DFT results

Compound & Space group & Functional & Remark & Result \\
\hline
Hf$_8$Al & #139 & DFT-r2SCAN & - & shortest Hf–Al distance 3.09 Å; minimum Hf–Hf interatomic distance 3.10 Å \\
Ti$_4$VH$_{10}$ & #87 & DFT-r2SCAN & - & C$_{abs}$/V of a small sphere in water (400–700 nm) 20 μm²/μm³; C$_{abs}$/V of a small sphere in water (700–1350 nm) 5.6 μm²/μm³ \\
Ni5Zn2Al & I4/mmm & DFT-r2SCAN & - & shear modulus 70.5 GPa; Young modulus 188 GPa; negative ratio of transverse to axial strain 0.33; crystal density 8.31 g/cm3; bulk modulus −V(∂P/∂V) 185 GPa; universal anisotropic index 3.8 \\
La8CoIrPd2 & P2/m & DFT-r2SCAN & - & density of states at the Fermi energy 0.78 per eV per atom \\
KHf$_2$Te$_4$ & #12 & r2SCAN+rVV10 & - & lightness in the CIE L*a*b* color space 59; CIELAB red-green coordinate a* 5; CIELAB yellow-blue coordinate b* 16; CIE 1976 a,b chroma 17 \\
Ca$_6$As$_2$PN & #14 & r2SCAN+rVV10 & - & density of states effective mass for electrons 0.37 m_e; CB effective density of states at room temperature 5.6e+18 cm⁻³; gap to the next-higher conduction band 0.03 eV; hole eff. mass 1.4 m_e; hole density-of-states effective mass 1.5 m_e; N$_V$ (300 K) 4.4e+19 cm⁻³ \\
Y4BiS2 & Cmcm & r2SCAN+rVV10 & - & V/N 25.0 A^3/atom \\
Y$_6$As$_2$PS$_3$ & #12 & DFT-r2SCAN & - & bare intraband plasma frequency ħω_p 4.61 eV; minimum unscreened plasma energy over polarizations 4.33 eV; energy of the lowest plasmon mode 1.79 eV; transparency bandwidth above the plasmon resonance 0.33 eV; solar absorptance of an opaque sample 48 %; daylight transmission at 10 nm thickness 79 % \\
SrCa$_3$Pt & #5 & DFT-r2SCAN & - & Bader volume averaged over Sr sites 29.9 Å3; Bader volume averaged over Ca sites 27.4 Å3; Bader volume averaged over Pt sites 61.5 Å3 \\
Ba$_3$FeRu$_2$O$_9$ & #194 & r2SCAN+U & - & formation enthalpy -2.23 eV per atom \\
Au$_5$In$_4$Al & #1 & DFT-r2SCAN & - & ρλ along the worst axis 17.6 ×10⁻¹⁶ Ω m² \\
PdPt$_2$P & #63 & DFT-r2SCAN & - & Bader volume averaged over Pd sites 15.4 Å3; Bader volume averaged over Pt sites 16.9 Å3; Bader volume averaged over P sites 11.1 Å3 \\
ThRh$_2$B$_2$C & #139 & DFT-r2SCAN & - & average net Bader charge per Th atom 2.10 e; average net Bader charge per Rh atom -0.54 e; average net Bader charge per B atom 0.71 e; average net Bader charge per C atom -2.43 e \\
TmCo12B6 & R-3m & DFT-r2SCAN & metallic, and in good metals electrons carry most of the heat & K/μ 1.90; v$_l$ 6.60 km s⁻¹; transverse sound velocity 3.67 km s⁻¹; v$_m$ 4.09 km s⁻¹; Debye temp. 571 K; κ$_{min}$ 1.7 W/m·K \\
Sr3CaS4 & Cmmm & r2SCAN+rVV10 & - & K/μ 1.50; v$_l$ 5.57 km s⁻¹; transverse sound velocity 3.31 km s⁻¹; v$_m$ 3.67 km s⁻¹; Debye temp. 368 K; κ$_{min}$ 0.77 W/m·K \\
KCuCl$_2$F & #140 & r2SCAN+U & - & absolute value of eQV_zz/h at the copper nucleus 82.6 MHz; highest-frequency Cu NQR line 43.0 MHz; Cl-site V$_{zz}$ 13.2 ×10²¹ V/m²; electric field gradient asymmetry η at the chlorine nucleus 0.32; absolute value of eQV_zz/h at the chlorine nucleus 26.2 MHz; highest-frequency Cl NQR line 13.3 MHz \\
RbPuGeTe$_3$ & #11 & r2SCAN+rVV10 & - & magnetic moment 0.83 μB/atom \\
RuAg$_{2}$SrCl$_{8}$ & P-1 & r2SCAN+rVV10 shifted to the HSE06 gap & - & refractive index n for 589 nm light polarised at 22° to the c axis 1.75; real part of the refractive index at 589 nm with the electric field 32° off the b axis 1.94; n (λ = 589 nm, E at 23° to a) 2.32 \\
YZr$_2$Al$_2$ & #127 & DFT-r2SCAN & - & C$_{abs}$/V of a small sphere in water (400–700 nm) 17 μm²/μm³; C$_{abs}$/V of a small sphere in water (700–1350 nm) 7.2 μm²/μm³ \\
GdCuAl & #189 & DFT-r2SCAN & - & bulk modulus 85 GPa \\
AgCd$_5$Cl$_{12}$ & #12 & r2SCAN+rVV10 & - & mean local plus induced spin moment per Ag atom 1 μB \\
InMoF$_6$ & #225 & r2SCAN+U & - & magnetic moment 0.38 μB/atom \\
AuP2 & Cmmm & DFT-r2SCAN & - & spectral width of the hyperbolic regime 0.00 eV; average interband dielectric loss factor ε″ over the 800–2500 nm band 9.5 \\
La$_2$Ni$_4$AgSb$_3$ & #115 & DFT-r2SCAN & - & lightness in the CIE L*a*b* color space 73; CIELAB red-green coordinate a* -2; CIELAB yellow-blue coordinate b* 6; CIE 1976 a,b chroma 6 \\